Calculated properties

α-gallium(III) oxide, phosphorus substituting for gallium (P_Ga) by r²SCAN (remark: this charge state isn't settled) => Bader charge on P for defect charge state q = +2 3.68 e, Bader charge on P for defect charge state q = 0 2.26 e
pair of neutral Hf and Os atoms in vacuum, lowest electronic state found, head-on collision, by centre-of-mass energy by scalar-relativistic r2SCAN (remark: not checked against measurements) => distance of closest approach at 300 eV 0.975 Å, distance of closest approach at 1000 eV 0.756 Å, distance of closest approach at 3000 eV 0.577 Å
gas-phase dissociative electron attachment e⁻ + Hf(NHMe)4 → Hf(NHMe)3 + NHMe⁻ by r2SCAN-D4//ωB97X-D3(BJ) (remark: not checked against measurements) => 0 K thermochemical threshold energy 3.76 eV
gas-phase reaction Ru(C2H5)Cp(CO) + C6H5OH → RuH(OC6H5)(C2H5)Cp(CO), second reactant: a molecular model of a phenolic hydroxyl; surface modeled: an oxidised carbon mask, or a resist by PW6B95-D3(BJ)//ωB97X-D3(BJ) (remark: not checked against measurements; a species has a lower, rearranged form) => enthalpy change of the reaction at 298 K 42.7 kJ mol⁻¹
SnI₃ + Cl⁺ + 2e⁻ channel in the electron ionization of gas-phase SnClI₃ by r2SCAN-D4//ωB97X-D3(BJ) (remark: not checked against measurements) => 0 K thermochemical threshold energy 16.32 eV
Si_Al at the Σ5 (310)[001] STGB of CsCl-type RuAl, one solute atom per 0.84 nm² by r²SCAN (remark: not checked against measurements) => Rice-Wang change in work of separation per solute atom, solute at its most stable site on either fracture surface (negative if embrittling) 0.12 eV, Δ(2γ_int), solute at its most stable site on either fracture surface 0.02 J/m², ΔE_seg,surf vs substitutional site in bulk RuAl, most stable site on either fracture surface, negative if bound -0.16 eV
gaseous SnBrI, name: bromoiodotin by PBE0-D3(BJ)//ωB97X-D3(BJ) (remark: not checked against measurements) => ionization energy without geometry relaxation 9.09 eV, first adiabatic ionization energy 8.94 eV, electron affinity E(optimized neutral) − E(optimized anion) 1.82 eV
bare Cu(111) slab, tetrakis(dimethylamido)hafnium adsorbed on a full inhibitor layer of CF3COOH (bound by CF3COOH → C2O2F3* + ½ H2; 6.1 per nm²), less one molecule per cell,, 1.48 nm² cell by r2SCAN+rVV10 => d_min(Hf_molecule–F_inhibitor) 2.56 Å, height of the precursor's Hf relative to the undisturbed layer's topmost non-H atom 1.3 Å, net charge of the adsorbed molecule by Bader charge analysis 0.66 e
the aqueous cleavage of the Si-H bond of SiH(GeH3)2-H (a cluster model of SiGe) by water, 3 further explicit waters, in pure water, direct path with no adduct by ωB97M-V/C-PCM//B3LYP-D4 (remark: this method missed its lab check; the change with temperature is unreliable) => lg(k/s⁻¹) per bond from Eyring theory in pure H2O at 80 °C -9.0, lg(k/s⁻¹) per bond from Eyring theory in pure H2O at 160 °C -6.6
clean TiN(100), reaction Ru(EtCp)(dmpd) → Ru(EtCp)* + dmpd* (Ru(EtCp)(dmpd) = (2,4-dimethylpentadienyl)(ethylcyclopentadienyl)ruthenium) at a full inhibitor layer of aniline (bound by aniline → C6H6N* + ½ H2; 4.5 per nm²), less one molecule per cell,, 1.78 nm² cell by optB88-vdW//r2SCAN+rVV10 (remark: not checked against measurements; a structure isn't fully relaxed; from a constrained structure, not a true saddle; its electronic state is in doubt; the inhibitors move aside, over an unknown barrier) => activation barrier from the adsorbed state 4.23 eV
wurtzite GaN (P63mc), As on N's site next to a vacancy of N, charge 0, spin 1/2, about Cs symmetry, nucleus: Ga with 4 N at 1.92 to 1.94 Å, 6.19 Å from the atom with the most spin by HSE06 (remark: the isotropic part lacks core polarization) => ⁶⁹Ga A-tensor eigenvalue of least magnitude 51.4 MHz, ⁶⁹Ga principal hyperfine coupling constant (second largest in magnitude) 51.6 MHz, ⁶⁹Ga A-tensor eigenvalue of largest magnitude 66.4 MHz
Cl/Si(111), reaction GeCl2(g) + Cl* → GeCl3* (insertion in a surface bond) at a surface Si atom, 1.15 nm² cell by HSE06-D3(BJ)//r2SCAN+rVV10 with a ωB97M-V cluster correction (remark: not checked against measurements) => reactant Ead (negative for exothermic adsorption) -0.37 eV, final-state energy referenced to the separated reactants 0.58 eV
Si nitride Si-N scission by H₃PO₄ (Si(NHSiH₃)₂(OH)-NHSiH₃ cluster, aqueous phase), 3 further explicit waters, etchant at 1 mol/L, an alternative to the lowest path found, associative path by LC-ωPBE-D3(BJ)/SMD//B3LYP-D4 (remark: this method missed its lab check; ωB97M-V's Si-N barriers are far below those from measured etch rates) => largest free energy barrier at 25 °C measured from the reactants or any preceding minimum 49.8 kJ mol⁻¹
rutile titania (P4₂/mnm, tetragonal), palladium substituting for titanium (Pd_Ti) by r²SCAN => shortest Pd–O bond length, q = -1 2.02 Å, distance of the Pd atom from the lattice site, charge -1 0.01 Å, shortest Pd–O bond length, q = -2 2.08 Å, distance of the Pd atom from the lattice site, charge -2 0.00 Å, shortest Pd–O bond length, q = -3 2.10 Å, distance of the Pd atom from the lattice site, charge -3 0.00 Å
the aqueous cleavage of the Al-Sb bond of Al(OH)2(H2O)-SbH2 (a cluster model of AlSb) by HCl, 3 further explicit waters, etchant at 1 mol/L, its parts already together, a path on which the metal first binds the new group by r2SCAN-D4/SMD//B3LYP-D4 (remark: this method missed its lab check; includes the metal's uptake of water; the metal may hold too few waters) => reactant-complex free energy at 25 °C, referenced to the free reactants -20.8 kJ mol⁻¹, G_rel of the 1st TS (forming Al–Cl bond, 25 °C, zero at separated reactants) -5.4 kJ mol⁻¹, free energy of intermediate 1 (bond not yet cleaved, new ligand other than water bound to the metal) at 25 °C with respect to the separated reactants -25.1 kJ mol⁻¹, ΔG_TS2 relative to the free reactants (Al-Sb breaking, T = 25 °C) 6.4 kJ mol⁻¹, Gibbs energy of the second intermediate relative to the separated reactants (with the bond broken and a new group other than water on the metal, 25 °C) -14.0 kJ/mol, Gibbs energy ΔG of transition state 3 (hydrogen transfer step) with respect to infinitely separated reactants at 25 °C -19.8 kJ mol⁻¹
the second intermediate in the aqueous cleavage of the Si-N bond of Si(NH2)3-N(SiH3)2 (a cluster model of silicon nitride) by HF, 3 further explicit waters, etchant at 1 mol/L, associative path; at this point: adduct by ωB97M-V/SMD//B3LYP-D4 => Wiberg bond index of the Si–N bond to the leaving group 0.68, intrinsic atomic orbital (IAO) charge on the Si center 1.78 e, leaving-nitrogen IAO charge -1.34 e, Si-F Wiberg bond order (new bond) 0.57
aqueous conversion of [AsCl3] (trigonal pyramidal, singlet) to [AsCl3(H2O)] (seesaw, singlet), balanced by liquid water by PBE0-D3(BJ)/SMD//B3LYP-D4 with no outer waters (remark: not checked against measurements) => Gibbs energy change under standard-state conditions at 25 °C 11.0 kJ mol⁻¹
TiSi2 (Fddd), C54 structure, axes b < a < c, in biaxial tension in (010), equal strains in the plane, free along its normal by r²SCAN (remark: not checked against measurements; approximate; only a few wavevectors were tested) => Cauchy stress at the first lattice instability (elastic type) 19.8 GPa, in-plane equibiaxial strain ΔL/L0 at which the lattice first becomes unstable 9.8 %
surface reaction *HF → *F + *H on the Ir(111) surface already carrying 13.6 fluorine atoms per nm², 1.03 nm² cell by harmonic transition-state theory on r2SCAN+rVV10//rev-vdW-DF2 (remark: the same calculation in rev-vdW-DF2 missed its lab check on clean surfaces' barriers; only an estimate, as no saddle converged; may be too fast, as any rise to the separated fragments isn't counted; a reactant or product has no intact minimum) => log10 of the reverse reaction rate per site in s⁻¹ at unit coverages and 300 °C 4.0
the reaction Si2Cl6* → SiCl2SiCl3* + Cl* on Si-terminated Mo3Si(110) by RPBE//rev-vdW-DF2 (remark: DFT didn't follow the whole path) => apparent activation energy relative to the gas-phase reactant 1.06 eV
gaseous BMe2(NH3), name: amminedimethylboron by binary-encounter-Bethe (BEB) theory on Hartree-Fock orbitals with an ωB97M-V threshold (remark: not checked against measurements) => total electron impact ionisation cross-section at 50 eV 11.9 Å², total electron impact ionisation cross-section at 70 eV 12.3 Å², total electron impact ionisation cross-section at 100 eV 11.7 Å², total electron impact ionisation cross-section at 200 eV 9.03 Å², total electron impact ionisation cross-section at 500 eV 5.19 Å², total electron impact ionisation cross-section at 1000 eV 3.12 Å²
trigonal MoNiP₈ (P-31c, trigonal), r2SCAN structure by LAK => average Fermi velocity 3.40 ×10⁵ m/s
HfSiO4 (I41/amd), N on O's site, charge -1, Cs symmetry, local vibrational mode: the highest of 2, mainly a stretch of Si-N by r²SCAN (remark: its lab check passed, but had no case like this; may lie within the host's longitudinal optical band) => ²⁸Si→³⁰Si isotope shift of the harmonic frequency for one Si atom 1.65 Å from the defect's N -5.2 1/cm
perovskite SrTiO3, (001) film at +0.5% biaxial strain, space group Ima2 by r2SCAN+rVV10 (remark: not checked against measurements; its symmetry isn't settled) => relative contribution of O orbitals to the VB edge 0.98, proportion of the conduction band edge derived from titanium states 0.94
gas-phase reaction Pb(OiPr)4 → Pb(OiPr)3 + OiPr by a collision-limit estimate on ωB97M(2)//PBE0-D3(BJ) (remark: not checked against measurements) => log10 of an upper bound on the high-pressure rate constant in s⁻¹ at 200 °C -3.0, log10 of an upper bound on the high-pressure rate constant in s⁻¹ at 300 °C 1.2, log10 of an upper bound on the high-pressure rate constant in s⁻¹ at 400 °C 4.1
gaseous Zr(iPr)Cl3, name: trichloro(isopropyl)zirconium by PBE0-D3(BJ)//ωB97X-D3(BJ) (remark: not checked against measurements) => ionization energy without geometry relaxation 9.12 eV, first adiabatic ionization energy 8.34 eV, vertical first electron affinity 0.64 eV, electron affinity E(optimized neutral) − E(optimized anion) 1.15 eV, VDE of the anion 1.73 eV
gaseous GeFBr2, name: dibromofluorogermyl radical by ωB97M-V without VV10//ωB97X-D3(BJ) => permanent electric dipole moment 1.58 D
porous organosilicate glass (SiCOH) with a CH3:Si ratio of 2:3 (Si₂₇C₁₈O₄₅H₅₄ model), reaction Si-O + HCl → Si-Cl + H-O of one molecule with one Si-O bond, at one 1.64 Å bond picked for a low transition state, with the attacked Si bonded to 3 O and 1 C, and the leaving O to 2 Si at an angle of 133° to the bond, at the transition state by r2SCAN+rVV10 (remark: the glass is a bond-switching model; a higher saddle may lie on the way) => distance between the attacked Si and the leaving O 1.83 Å, d(Si–Cl) between the attacked atom and the Cl from the molecule 2.43 Å, r(Cl_mol···H_transferred) 2.00 Å, distance of the transferred hydrogen atom from the leaving oxygen atom 1.00 Å
Ta(NH2)Br adsorbed on N-terminated ε-TaN(10-11) by optB88-vdW//rev-vdW-DF2 (remark: the same calculation in rev-vdW-DF2 missed its lab check) => formation energy referenced to solid Ta and gas-phase HBr, NH₃ and H₂ -3.47 eV
amorphous In-Ga-Zn oxide (In:Ga:Zn = 4:1:1), O atom (bonded to 3 In; 3.82 Å from the defect) at interstitial H (charge -1; as a hydroxyl; nearest metals In at 2.4 Å, In at 2.4 Å, In at 2.5 Å, In at 2.9 Å and Ga at 3.0 Å) by r²SCAN (remark: not checked against measurements; a learned potential made the glass; metals trap two of the electrons, and in HSE06 such forms are almost never as stable as charge +1; includes a lasting rearrangement of the glass; without the cell's charged background, about 0.2 eV higher per unit of positive charge; with the core hole its sign may differ) => initial-state O 1s core-level binding energy shift relative to the O average in the defect-free film 0.10 eV, O 1s binding energy shift without final-state effects, relative to the same atom in the absence of the defect 0.04 eV
dried non-crystalline SiO₂ with strained, surface-exposed Si and free OH at an areal density of 1.4 nm⁻², O atom (in C5H9O2; bonded to C, and to Si of the surface) of reacted tBuCOOH (split into C5H9O2 (on Si) and H (on O)), coverage 0.69 per nm² by r2SCAN ΔSCF on r2SCAN+rVV10 geometries (remark: its lab check passed, but had no case like this; one small patch, and a learned potential made the glass; the surface is metastable, as it has a lower form; other products may be lower) => binding energy Eb of the oxygen 1s level with respect to the vacuum level of the surface without adsorbates (calibrated to one measured line) 539.02 eV, binding energy offset of the oxygen 1s photoemission peak from the substrate's own peak 0.86 eV, initial-state part of BE(O 1s) − BE(substrate O 1s) 0.97 eV, O 1s final-state shift vs. the substrate line -0.11 eV
Mo in place of one Si atom 3.0 Å below the Si-terminated NiSi2(111) surface, Mo relaxes off the site by BEEF-vdW on rescaled rev-vdW-DF2 geometries (remark: the same calculation in rev-vdW-DF2 missed its lab check on pure metals) => Mo_Si defect formation energy with chemical potentials from solid Mo and solid Si 0.70 eV, energy of segregation from the corresponding site 4.6 Å deep to this site (negative if favorable) 0.11 eV